hafnium titanium silicide (HfTiSi₂) (space group No. 31), (100) surface, slab thickness = 5.5 Å by PET-OMat-S (machine-learned potential) -> surface energy 1.82 J/m²
LiCo₂S₂O₂ (space group No. 8) by LAK -> density of states within about 0.4 eV of the Fermi level 0.496 states/eV per atom
TiMoS₃Se (space group No. 156) by r2SCAN+rVV10 (remark: doubtful) -> density of states within about 0.4 eV of the Fermi level 0.165 states/eV per atom
yttrium aluminum nitride (YAlN₂) (space group No. 156), nitrogen-site carbon (site 6 of 6), 16.7% C-doped by HSE06 hybrid DFT -> net spin moment of the cell 1 μB, largest spin moment on one atom 0.484 μB
BiSbTe3 (space group R3m) by HSE06+D3(BJ) -> calculated band gap 0.32 eV
hafnium zirconium carbide (HfZrC₂) (space group No. 129), neutral carbon vacancy defect (next to 1 Hf and 5 Zr), 32-site supercell, all Δμ = 0 relative to the elemental phases by PET-OMat-S (machine-learned potential) -> defect formation energy 1.32 eV
(112̄0) Pb₂SSe surface (space group No. 160), slab thickness = 8.4 Å by TPSS -> ionization potential 4.54 eV
GeSi2 (space group Cm), neutral Ge-on-Si antisite (site 2 of 8), 24-atom cell, Si-rich by DFT-LDA -> defect formation energy -0.03 eV
La4Au2CuAgAl12 (space group I4mm) by PET-OMat-S (machine-learned potential) -> bulk modulus 81 GPa
ScIn₂GaAl₂N₆ (space group No. 8) by r2SCAN meta-GGA -> density 5.192 g/cm³, mean distance to the nearest neighbour 1.968 Å, lattice constant a 12.09 Å, lattice constant b 3.327 Å, lattice constant c 7.902 Å, β of the conventional cell 104.0 °
tin lead sulfide (SnPbS₂) (space group No. 123), lead-site bismuth, sublattice concentration 1/8 by PET-MAD-S 1.6 (machine-learned potential) -> substitution energy 1.08 eV
thenardite (Na₂SO₄), oxygen-site fluorine, sublattice concentration 1/16 by DFT (PBEsol) -> net spin moment of the cell 1 μB, largest spin moment on one atom 0.156 μB
monoclinic ZnWO₄, oxygen-site chlorine (2-fold site), sublattice concentration 1/16 by r2SCAN meta-GGA -> net spin moment of the cell 1 μB
Janus PtSSe (space group P3m1), neutral S vacancy, 27-atom cell by DFT (PBE) (remark: doubtful) -> density of states within about 0.4 eV of the Fermi level 0.275 states/eV per atom
europium gallium aluminum arsenide (EuGaAl₂As) (space group No. 156) by DFT (PBEsol) (remark: without LO-TO splitting) -> top optical phonon 293 cm⁻¹
Bi₂O₂Se (space group No. 139), neutral bismuth vacancy defect, 25-atom host supercell by WC (remark: doubtful: the moment doesn't fit the electron count, so bands are partly filled on this k-mesh) -> calculated widest gap near the Fermi level 0.958 eV, calculated gap between filled and empty levels 0.000 eV
Si₃N₄, thin (0001)-oriented layer, ~7 Å thick by rev-vdW-DF2 -> electron affinity 4.02 eV
(112̄0) Si₂CGe surface (space group No. 160), slab thickness = 6.8 Å by r2SCAN meta-GGA -> work function 4.61 eV
(010) CdZn₂SSe₂ surface (space group No. 8), slab thickness = 8.1 Å by Stillinger-Weber (force field) -> surface energy 0.93 J/m²
cubic BAs (space group F-43m), (110) surface, 15.2 Å film by r2SCAN+D3(BJ) (remark: doubtful: it includes the strain energy of another functional's geometry) -> surface energy 1.85 J/m²
HfZrTi2O8 (space group I-4) by DFT (PBE) -> volume 10.9 Å³ per atom
Cs₂CdS₂O₆ (space group No. 166) by DFT (PBEsol) -> density 4.669 g/cm³, mean distance to the nearest neighbour 1.898 Å, lattice constant a 5.634 Å, mean distance from S to its 3 nearest neighbours 1.548 Å
chromium vanadium oxide (Cr₂V₂O₇) (space group No. 12), neutral native oxygen interstitial, 33-atom host supercell by DFT (PBE) -> net spin moment of the cell 22 μB, largest spin moment on one atom 2.304 μB
cesium potassium fluoride (CsK₃F₄) (space group No. 221) by optB88-vdW (remark: doubtful: it includes the strain energy of another functional's geometry) -> energy of mixing from CsF and KF in the Fm-3m structure 62.81 meV/atom
Na2Te (space group Fm-3m), (111) surface, 8.2 Å film by revPBE -> ionization potential 4.04 eV
niobium tin sulfide (NbSnS₂) (space group No. 194) by DFT (PBE) (remark: doubtful) -> density of states within about 0.4 eV of the Fermi level 0.319 states/eV per atom
HgZnSeTe (space group R3m) by PET-MAD-S 1.6+D3(BJ) (machine-learned potential) -> volume 28.4 Å³ per atom
MoRe₃S₄Te₄ (space group No. 160), neutral molybdenum antisite on the tellurium site (next to 3 Re), 24-site supercell, all Δμ = 0 relative to the elemental phases by r2SCAN meta-GGA (remark: doubtful: it includes the strain energy of another functional's geometry) -> defect formation energy 3.07 eV
(112̄0) rhombohedral LaGaO₃ surface (space group No. 167), slab thickness = 8.4 Å by revPBE+D3(BJ) -> electron affinity 3.38 eV
Bi₃SbTe₆, neutral tellurium vacancy defect (site 1 of 6) in a sheet, 20-atom host supercell by r2SCAN meta-GGA -> electron affinity 4.41 eV
hafnium zirconium titanium silicide (HfZr₂TiSi₄) (space group No. 6), neutral native silicon interstitial, 32-atom host supercell by r2SCAN+D3(BJ)-ATM -> density of states within about 0.4 eV of the Fermi level 0.330 states/eV per atom
WSSe (space group No. 164), ultrathin sheet, 4L by DFT (PBE) -> ionization potential 4.44 eV